With HSE06, we obtain for the (11-20) Hf3C2 surface in R-3m, #166 (9.8 Å film) a DOS near E_F (about ±0.2 eV) of 0.479 states/eV per atom.
Calculations on the (11-20) surface of CaPdZnGa in R3m (6.5 Å film) with PBEsol yield a DOS near E_F (about ±0.2 eV) of 0.466 states/eV per atom.
Calculations on a (110) film of Au3Sn2Sb (about 13 Å thick (on the ordered crystal's own axes), with In for the outermost Sn) with HSE06 yield a DOS near E_F (about ±0.2 eV) of 0.306 states/eV per atom.
Calculations on the (10-11) RhIr4 surface in R-3m, #166 (9.3 Å film) with PBEsol yield a DOS near E_F (about ±0.2 eV) of 1.237 states/eV per atom.
Calculations on FeCo5 in P-62m with PBEsol yield a DOS near E_F (about ±0.2 eV) of 1.045 states/eV per atom, a DOS spin polarization near E_F of -53.96 % and a highest spin moment of any atom of 2.398 μ_B.
With r2SCAN+SOC, we obtain for the (010) Ga5Cu2Ba surface in Immm, #71 (17.7 Å film) a DOS near E_F (about ±0.2 eV) of 0.310 states/eV per atom.
With r2SCAN+rVV10, we obtain for the (010) La6GeTe5 surface in C2/m, #12 (6.7 Å film) a DOS near E_F (about ±0.2 eV) of 0.493 states/eV per atom.
Calculations on the (110) CuNiScMg surface in F-43m, #216 (8.8 Å film) with TASK yield a DOS near E_F (about ±0.2 eV) of 0.573 states/eV per atom.
Calculations on the (11-20) PdVS2 surface in P-6m2, #187 (7.7 Å film) with PBEsol yield a DOS near E_F (about ±0.2 eV) of 0.679 states/eV per atom.
Calculations on the (010) InZrSb2 surface in Amm2, #38 (7.9 Å film) with PBEsol yield a DOS near E_F (about ±0.2 eV) of 0.395 states/eV per atom.
With SOGGA, we obtain for a (100) film of FeCo4Ge (about 15 Å thick (on the ordered crystal's own axes)) a DOS near E_F (about ±0.2 eV) of 1.145 states/eV per atom, a DOS spin polarization near E_F of -57.93 % and a highest spin moment of any atom of 2.409 μ_B.
With r²SCAN, we obtain for the (110) RhNb3 surface in Fm-3m, #225 (6.8 Å film) a DOS near E_F (about ±0.2 eV) of 1.042 states/eV per atom.